First-principles data

NbWB2 [No. 38] was studied in r²SCAN, where its V/N equals 10.8 Å3/atom.